DFT results

- Sr2GeO4 [P21/c], Pd substituting for Ge, 1 in 4: hybrid DFT (HSE06) (remark: doubtful: it includes the strain energy of another functional's geometry) substitution energy 7.18 eV
- tetragonal Ir₄InSe₈ [I4̄m2, tetragonal], platinum-on-iridium substitution, 1 in every 8 substituted: hybrid DFT (HSE06) substitution energy -0.69 eV
- orthorhombic ordered Hg₀.₈₇₅Zn₀.₁₂₅Te [Amm2, orthorhombic], aluminum-on-mercury substitution (site 2 of 4), 1 in every 14 substituted: hybrid DFT (HSE06) substitution energy 0.06 eV
- AgMnSe2 [R3m], Ga substituting for Mn, 1 in 7: DFT (r2SCAN) (remark: not the ground state) substitution energy 0.64 eV
- BiInO3 [R3c], Tl substituting for In, 1 in 8: r2SCAN+SOC (remark: doubtful: it includes the strain energy of another functional's geometry) substitution energy 2.84 eV
- PtAg3 [Pm-3m], Bi substituting for Pt, 1 in 8: DFT (PBEsol) substitution energy 0.01 eV
- cubic Ti₄Co₇Ge₆ [Im3̄m, cubic], aluminum-on-cobalt substitution (6-fold site), 1 in every 14 substituted: PET-OMat-S (machine-learned potential) substitution energy 1.91 eV
- tetragonal Mg₂ZnGa₉ [P4/mmm, tetragonal], aluminum-on-gallium substitution (site 3 of 4), 1 in every 18 substituted: DFT (r2SCAN) (remark: doubtful: the cells may differ in a second way, such as a distortion that only some of them made, so their differences needn't come from the stated change) substitution energy 0.08 eV
- monoclinic Sn₂PtS₆ [C2/m, monoclinic], chlorine-on-sulfur substitution (next to 1 Pt and 2 Sn), 1 in every 18 substituted: MACE-MPA-0+D3(BJ) (machine-learned potential) substitution energy -0.35 eV
- TaIr3Al2 [P4/mmm], Ni substituting for Al, 1 in 8: hybrid DFT (HSE06) (remark: doubtful: it includes the strain energy of another functional's geometry) substitution energy 2.34 eV
- monoclinic YPt₃P [Pm, monoclinic], arsenic-on-phosphorus substitution, 1 in every 6 substituted: PET-MAD-S 1.6 (machine-learned potential) substitution energy 1.02 eV
- cubic perovskite RbCdF₃, gallium-on-cadmium substitution, 1 in every 7 substituted: PET-OMat-S (machine-learned potential) substitution energy -0.63 eV
- C15 NbCr₂, silver-on-niobium substitution, 1 in every 8 substituted: DFT (r2SCAN) substitution energy 1.67 eV
- rhombohedral Co₂AuSn₄ [R3̄m, rhombohedral], nickel-on-cobalt substitution, 1 in every 8 substituted: SevenNet-0 (machine-learned potential) substitution energy -0.51 eV
- rhombohedral La₂Ru₃Ni [R3̄m, rhombohedral], strontium-on-lanthanum substitution, 1 in every 8 substituted: DFT (r2SCAN) substitution energy 1.31 eV
- triclinic InGaAl₃Sb₅ [P1, triclinic], thallium-on-aluminum substitution (site 3 of 3), 1 in every 9 substituted: MACE-MPA-0 (machine-learned potential) substitution energy 0.66 eV
- rhombohedral LaAg₈Te₆ [R3̄, rhombohedral], antimony-on-silver substitution (7-fold site), 1 in every 16 substituted: mBEEF (remark: doubtful: it includes the strain energy of another functional's geometry) substitution energy 0.10 eV
- cubic V₃W₅ [Im3̄m, cubic], titanium-on-tungsten substitution (next to 6 V and 2 W), 1 in every 20 substituted: hybrid DFT (HSE06) substitution energy 0.52 eV
- L10 AuCu, platinum-on-gold substitution, 1 in every 16 substituted: r2SCAN+SOC substitution energy -0.27 eV
- tetragonal HfTi₂NbN₄ [P4mm, tetragonal], arsenic-on-nitrogen substitution (next to 1 Hf, 4 Nb and 1 Ti), 1 in every 16 substituted: optB88-vdW (remark: doubtful: it includes the strain energy of another functional's geometry) substitution energy 4.89 eV
- monoclinic Cd₄GeSe₆ [Cc, monoclinic], lithium-on-cadmium substitution (site 2 of 4), 1 in every 16 substituted: hybrid DFT (HSE06) (remark: doubtful: it includes the strain energy of another functional's geometry) substitution energy 0.56 eV
- RuAsSe [P21], C substituting for As (site 1 of 2), 1 in 12: DFT (PBEsol) (remark: doubtful) substitution energy 3.83 eV
- trigonal Ba₆PtNi [P3̄1c, trigonal], cobalt-on-platinum substitution, 1 in every 4 substituted: hybrid DFT (HSE06) (remark: doubtful: it includes the strain energy of another functional's geometry) substitution energy 4.02 eV
- trigonal RhCoCu₂Al₆ [P3m1, trigonal], mercury-on-aluminum substitution (next to 6 Al, 1 Co, 1 Cu and 3 Rh), 1 in every 18 substituted: DFT (PBEsol) substitution energy 1.61 eV